Calculated properties

| formula | space group | system | functional | DOS within ~0.4 eV of EF [states/eV per atom] |
|---|---|---|---|---|
| PtSi2 | Pnnm | Ir substituting for Pt, 1 in 8 | vdW-DF-C09 | 0.342 |
| Cr6AlP | Pm-3 | Fe substituting for Cr, 1 in 24 | GAM | 0.773 |